compound	symmetry	case	method	remark	result
amorphous Ga2O3	-	O atom (bonded to 3 Ga; 3.47 Å from the defect) at an O vacancy holding one H (charge +1; as H on metal; the missing O was bonded to 3 Ga; nearest metals Ga at 1.8 Å, Ga at 2.1 Å, Ga at 2.4 Å, Ga at 3.2 Å and Ga at 3.5 Å)	DFT (r2SCAN)	not checked against measurements; a learned potential made the glass; without the cell's charged background, about 0.2 eV higher per unit of positive charge; with the core hole its sign may differ	initial-state O 1s core-level binding energy shift relative to the O average in the defect-free film -0.15 eV; initial-state oxygen 1s core-electron binding energy minus that of the same atom without the defect 0.07 eV
pristine (101) facet of anatase TiO$_2$	-	surface Ti atom (bonded to 5 O; 4.5 Å below the adsorbate-free surface's top heavy atom) beside reacted XeF2 (split into Xe (with no bond to the surface) and 2 × F (on Ti)), adsorbed at an areal density of 0.86/nm²	PBEsol ΔSCF on r2SCAN+rVV10 geometries	its lab check passed, but had no case like this; its calibration, in a metal, may not carry over; other products may be lower; less sure for a transition metal in a compound	Ti 2p3/2 binding energy (referenced to the vacuum level of the adsorbate-free surface, calibrated to one measured line) 462.80 eV
3C-silicon carbide	-	Co interstitial (Co$_{\mathrm{i}}$), q = -1, defect density 1×10²⁰ cm⁻³, without phonon-carrier scattering	PBEsol (partly with r2SCAN force constants) + T-matrix and Boltzmann transport	the same calculation in r2SCAN missed its lab check on dopants that give free carriers; the defect's scattering is probably a little low; may not be converged in the phonon mesh	thermal conductivity (lattice part, 200 K) 301 W/mK; thermal conductivity (lattice part, 400 K) 164 W/mK; thermal conductivity (lattice part, 600 K) 116 W/mK
clean GaSb(110) surface	-	reaction H2Se(g) → SeH* + H* (dissociative adsorption; SeH goes to the Ga atom and H to the Sb atom) at two bonded surface atoms (bare Ga and bare Sb), 1.58 nm² supercell	RPBE//r2SCAN+rVV10	r2SCAN+rVV10 missed its lab check on barriers	transition-state energy relative to the adsorbed state 0.81 eV; E$_{TS}$ relative to separated reactants 0.59 eV; activation energy for the back reaction 0.95 eV
HZO (HfZrO$_4$)	Pc, #7	pair made of a Si dopant on a Hf site and a La dopant on a Zr site (SiHf–LaZr), polar orthorhombic phase, Hf and Zr in alternate (001) planes, charge 0, spin 1/2, about C1 symmetry, nucleus: Hf with 7 O at 1.99 to 2.25 Å, 1.99 Å from the atom with the most spin	PBEsol on HSE06 geometries	a lower, rearranged state exists; the isotropic part lacks core polarization	isotropic hyperfine coupling constant of ¹⁷⁷Hf -18.3 MHz; ¹⁷⁷Hf anisotropic hyperfine parameter b (A∥ = a + 2b) -0.44 MHz
Cl on O's site in amorphous In-Ga-Zn oxide (In:Ga:Zn = 4:2:3)	-	at an O site originally bonded to In at 2.05 Å, In at 2.10 Å, In at 2.11 Å	HSE06 (relaxed in HSE06)	a learned potential made the glass; not checked against measurements; one site in one model; includes a lasting rearrangement of the glass	reaction energy E$_r$ for occupying the vacant O site from ½Cl$_2$ (charge state going from 0 to +1, electron chemical potential at the CBM, negative if downhill) -1.63 eV; reaction energy E$_r$ for occupying the vacant O site from ½Cl$_2$ (charge state going from +2 to +1, electron chemical potential at the CBM, negative if downhill) -2.14 eV
AlN(10$\bar{1}$0) with every surface Al capped by one NH$_2$ and every surface N by one H	-	reaction N-AlMeCl* + H → N-AlCl* + CH4 (ligand's removal by a hydrogen atom; following N-H* + AlMe2Cl → N-AlMeCl* + CH4; the grafted Al is bonded to one N and one NH2 of the surface), cell area 0.93 nm²	RPBE//r2SCAN+rVV10	not checked against measurements	transition-state energy above the adsorbed reactants 0.47 eV; TS energy relative to isolated reactants 0.62 eV; reverse barrier height measured from the adsorbed product state 2.24 eV; overall energy barrier including desorption (largest rise from any state to a subsequent one) 0.62 eV
sublimation In2(C2H6NO)2(Et)4(s) → In2(C2H6NO)2(Et)4(g) (C2H6NO has SMILES NCC[O-])	-	molecular crystal, space group P21/c, Z = 2 in the primitive cell, hypothetical structure based on the Al analogue	rev-vdW-DF2	this method missed its lab check on differences between like compounds; probably too high, as the crystal has no thermal expansion or disorder	entropy of sublimation at 298 K and 1 bar 245 J/(mol K)
V2N	P-31m	Mg on V's site	PBEsol on r2SCAN geometries	not checked against measurements	dissolution energy of Mg with elemental bulk Mg and V as reference states 1.78 eV
reaction Mo(CH2CHCH2)Cp(CO)2* + H* → MoCp(CO)2* + CH3CHCH2* on Mo(321) precovered with 10.8 H per nm²	-	supercell area of 1.67 nm²	rev-vdW-DF2	the barrier may be too low, as DFT didn't follow the whole path	TS Mo···C distance (bond cleavage) 3.42 Å; carbon-hydrogen distance in the activated complex (bond being formed) 1.50 Å; magnitude of the imaginary frequency at the transition state in the rigid-slab approximation 900 cm⁻¹; net atomic Bader charges summed over the adsorbate in the transition state -2.14 e; ZPE difference between transition state and initial state 0.11 eV
clean bixbyite In$_2$O$_3$(111) surface	-	surface In atom (bonded to 5 O, and to N of the adsorbate; 0.9 Å below the adsorbate-free surface's top heavy atom) beside intact adsorbed aniline, adsorbed at an areal density of 0.56/nm²	r2SCAN ΔSCF on r2SCAN+rVV10 geometries	-	In 3d5/2 binding energy shift relative to the substrate peak -0.12 eV; In 3d5/2 initial-state shift vs. the substrate line -0.18 eV; final-state term of ΔE$_B$(In 3d5/2) relative to the substrate peak 0.06 eV
single N$_2$ molecule in an interstitial position in amorphous 5:1 Ga-Zn oxide	-	averaged over void-adjacent sites	HSE06 + transition-state theory with r2SCAN prefactors	a learned potential made the glass; not checked against measurements; a lower hop is often missed; one hop doesn't show how mobile it is	log10 of the lowest-barrier hop's rate per second, charge 0, N$_2$ moving to another site, at 100 °C -12.4; log10 of the lowest-barrier hop's rate per second, charge 0, N$_2$ moving to another site, at 250 °C -5.3; log10 of the lowest-barrier hop's rate per second, charge 0, N$_2$ moving to another site, at 400 °C -1.4
interfacial Re in the Ru(0001)/Ti-TiN(111) coincidence interface (Ti-terminated TiN)	-	most energetically favourable site, 1 impurity atom per 1.01 nm², cell matching 16:13, misorientation 13.9°, strain on TiN 0.3%/0.3%	DFT (r2SCAN)	an idealized interface, with no sites tried inside the TiN	minimum Re-Ru distance from the solute 2.63 Å; QTAIM charge of the Re solute 0.37 e; V$_{Vor}$(Re solute) 13.5 Å³
amorphous 4:1:1 indium-gallium-zinc oxide	-	H atom (neighbours Ga at 1.57 Å (which has 3 O), In at 1.99 Å (5 O); nearest O at 2.24 and 2.51 Å) at an O vacancy with one H 3.5 Å away (charge -1; as H on metal; the missing O was bonded to 2 In and 1 Ga; the metals nearest to the vacant site are In at 1.7 Å, In at 1.8 Å, In at 2.1 Å, In at 3.0 Å and In at 3.6 Å)	DFT (r2SCAN)	such values missed their lab check, which had only other elements; a learned potential made the glass; it may ionize in a larger cell; metals trap two of the electrons, and in HSE06 such forms are almost never as stable as charge +1	²H quadrupole coupling constant C_Q 0.095 MHz; EFG asymmetry parameter η 0.09
amorphous Al$_2$O$_3$ capacitor with TiN(001) electrodes	-	added O atom (bonded to 2 Al at 1.86 to 1.91 Å and 1 Ti at 1.97 Å; 1.9 Å into the amorphous Al2O3 from the electrode's outer plane) at interstitial O (1.9 Å into the amorphous Al2O3 from the electrode's outer plane) in a stack	PBEsol ΔSCF on r2SCAN geometries	atoms' shifts narrowly missed their lab check; one small model of the interface; the stack has a lower, rebuilt form; includes a wider rearrangement of the stack; the shift's zero is unsure by a few tenths of an eV	O 1s BE shift (reference: mean peak position in defect-free amorphous Al$_2$O$_3$, 3–5.5 Å from the metal) -1.98 eV; initial-state O 1s binding-energy shift with respect to the mean peak position 3–5.5 Å from the metal in amorphous Al$_2$O$_3$ without the defect -0.90 eV; core-hole screening contribution to the O 1s binding energy shift, referenced to the average over sites 3–5.5 Å from the metal in defect-free a-Al$_2$O$_3$ -1.08 eV
α-Al2O3	R-3c	Tc on Al's site, charge +1, spin 3/2, about C3 symmetry, nucleus: O with 3 Al at 1.88 to 2.05 Å and 1 Tc at 2.00 Å, 2.0 Å from the atom with the most spin, mean of 3 alike	hybrid DFT (HSE06)	-	¹⁷O A-tensor eigenvalue of smallest magnitude -1.67 MHz; intermediate-magnitude principal value of the ¹⁷O hyperfine tensor 3.12 MHz; ¹⁷O A-tensor eigenvalue of largest magnitude -4.53 MHz; A$_{iso}$^core(¹⁷O) 1.71 MHz
amorphous 5:1:3 indium-gallium-zinc oxide	-	O atom (bonded to 2 In and 2 Zn; to 2 In and 1 Zn without the defect; 3.11 Å from the defect) at an O vacancy holding one H (charge +1; as H on metal; the missing O was bonded to 2 In and 2 Zn; nearest metals In at 1.9 Å, Zn at 2.0 Å, Zn at 2.4 Å, In at 2.6 Å and Ga at 3.5 Å)	HSE06 on r2SCAN geometries	such values missed their lab check; a learned potential made the glass; the sign means little, as η is near 1	¹⁷O quadrupolar coupling constant C_Q -2.83 MHz
H/Si(111) at a coverage of one H on every top-layer Si atom	-	etch step (*Si)2SiI2 + HI(g) → (*Si)SiI3 + *SiH (HI breaking the Si-Si back bond; once the site has reacted with 1 HI), cell area 1.15 nm²	r2SCAN+rVV10	-	ΔZPE for reactant adsorption 0.02 eV
decomposition of SiH$_4$* to SiH$_3$* + H* over silicon-terminated CoSi$_2$(111) with preadsorbed chlorine (9.9 atoms/nm²)	-	supercell area of 1.12 nm²	harmonic transition-state theory on rev-vdW-DF2	this method missed its lab check on clean surfaces' barriers; the surface itself rearranges; the layer has a lower arrangement that the search missed; the layer rearranges into a higher form than its reference, and a lower one may exist; may include a further rebuilding of the surface	decadic logarithm of the forward rate coefficient in s⁻¹ at 200 °C -3.9; decadic logarithm of the forward rate coefficient in s⁻¹ at 300 °C -1.4; decadic logarithm of the forward rate coefficient in s⁻¹ at 400 °C 0.3
gas-phase dissociation YCl3(thf)⁺ → YCl3 + THF⁺	-	thf: tetrahydrofuran	ωB97M-V//ωB97X-D3(BJ)	not checked against measurements	dissociation energy (T = 0 K) 1.13 eV
Sb substituting for one Ni atom at a depth of 4.3 Å in Al-terminated NiAl(100)	-	-	rev-vdW-DF2	this method missed its lab check on pure metals; the clean slab may be magnetic	formation energy of substitutional Sb on the Ni site relative to SbH$_3$(g) − 3/2 H$_2$(g) and ferromagnetic Ni(s) 2.54 eV
cubic carbon (C)	Fd$\bar{3}$m, #227	Be-vacancy complex (VC–BeC), net charge +1, electron spin 1/2, roughly Cs local symmetry	hybrid DFT (HSE06)	may not be the lowest state of this charge	N↑ − N↓ summed over all Be atoms 0.13 electrons; N↑ − N↓ summed over all C atoms 0.87 electrons
amorphous 1:3:2 indium-gallium-zinc oxide	-	Zn atom (bonded to 4 O; 3.70 Å from the defect) at an O vacancy holding two H (charge 0; as two H on metals; the missing O was bonded to 2 Ga and 2 Zn; nearest metals Zn at 1.9 Å, Ga at 2.0 Å, Ga at 2.1 Å, Zn at 2.4 Å and Zn at 3.4 Å)	DFT (r2SCAN)	such values missed their lab check; a learned potential made the glass	⁶⁷Zn C_Q 23.3 MHz; EFG asymmetry parameter η 0.53
cubic yttria	-	F dopant on an O site (FO), total magnetic moment 1 μB for q = 0 and 0 μB for q = -1, metastable configuration at q = -1	hybrid DFT (HSE06)	a lower electronic state was found; the host also self-traps holes; such energies were too low in their lab check	E$_{em}$^vert (h⁺ capture, initial q = -1) 4.61 eV
bare Co(0001) surface	-	surface Co atom (bonded to 9 Co, and to C and O of the adsorbate; level with the adsorbate-free surface's top heavy atom) beside intact adsorbed CF3COOH, adsorbed at an areal density of 1.19/nm²	r2SCAN+rVV10	-	shortest Co–Co bond length 2.39 Å; maximum Co–Co bond length 2.62 Å; bond length between surface Co and adsorbate C 1.92 Å; bond length between surface Co and adsorbate O 2.23 Å
α-quartz germania	P3$_1$21, #152	pair made of a Si dopant on a Ge site and a Si dopant on a Ge site (SiGe–SiGe), charge 0, C1 symmetry, local vibrational mode: the highest of 16	PBEsol at r2SCAN's lattice	its lab check passed, but had no case like this	harmonic vibrational wavenumber 1063 cm⁻¹
gas-phase transfer of the allyl ligand from CpMo(CO)2(allyl) to SiH$_2$Cl$_2$, yielding CpMo(CO)2H and SiHCl$_2$CH$_2$CHCH$_2$	-	-	ωB97M-V//ωB97X-D3(BJ)	not checked against measurements; part of the path wasn't followed, so the barrier may be higher	298 K activation enthalpy for the singlet channel measured from the separated-reactant asymptote 135.0 kJ mol⁻¹
baddeleyite-type hafnia	-	pair made of an O vacancy defect and a Si dopant on a Hf site (VO–SiHf), at the O site with 3 Hf neighbors (average distance 2.08 Å), spin moment 0 μB in the +2 charge state and 1 μB in the +1 charge state	DD-r2SCAN	one charge is never the lowest (negative U); such barriers missed their lab check, and real ones can be far lower	Marcus-theory energy barrier to electron capture, initial charge +2 0.04 eV
the reaction C2H2* → CHC* + H* on Ir(100)	-	-	harmonic transition-state theory on r2SCAN+rVV10//rev-vdW-DF2	the same calculation in rev-vdW-DF2 missed its lab check on barriers	decadic logarithm of the forward rate coefficient in s⁻¹ at 200 °C 4.7; decadic logarithm of the forward rate coefficient in s⁻¹ at 300 °C 6.3; decadic logarithm of the forward rate coefficient in s⁻¹ at 400 °C 7.3; base-10 logarithm of the per-site reverse rate constant in s⁻¹ at 300 °C and unit coverages 5.8; log10 of the probability of reaction per surface impingement from the gas at 300 °C 0.0
gaseous CrOF	-	name: fluorooxochromium	G0W0@ωB97X-D3(BJ)//ωB97X-D3(BJ)	not checked against measurements	ionisation energy of occupied level 1, counted from the highest, degenerate levels grouped 9.5 eV; ionisation energy of occupied level 2, counted from the highest, degenerate levels grouped 11.6 eV; ionisation energy of occupied level 3, counted from the highest, degenerate levels grouped 12.8 eV; ionisation energy of occupied level 4, counted from the highest, degenerate levels grouped 13.1 eV; ionisation energy of occupied level 5, counted from the highest, degenerate levels grouped 13.1 eV; ionisation energy of occupied level 6, counted from the highest, degenerate levels grouped 13.3 eV
Ir(111)/Pca2_1-Hf$_{0.5}$Zr$_{0.5}$O$_2$(111)/Ir(111) junction in short circuit	-	6 cation planes thick, ordered alloy, fcc Ir strained to fit the film, abrupt single-domain model, polarization counted from cubic fluorite, with 1/2 H added for each outermost cation at its top interface, polarized away from the top interface, at the interface that the polarization points away from	r2SCAN+rVV10	not checked against measurements	interface distance d from the film's terminal cations to the electrode's first atomic layer 3.11 Å; rumpling of the electrode's first atomic plane 0.12 Å; areal Bader charge density of the nearer half of the electrode 1.41 e/nm²; average net charge on the film's outermost hydrogen atoms from Bader analysis -0.19 e; average net charge on the film's outermost oxygen atoms from Bader analysis -1.22 e; greatest out-of-plane protrusion of the film's H atoms past its interfacial cation layer 1.66 Å
bare Ti(0001)	-	ordered monolayer of the thiol C4H10S (R-SH → RS* + ½ H2, R = butyl), 4.49 molecules per nm², 1 per cell	rev-vdW-DF2	this kind of calculation missed its lab check; r2SCAN+rVV10's magnetism here may be an artefact; such tilts were far too large; without spin, though the layer may be magnetic	inclination of the molecular tails to the surface normal 44 deg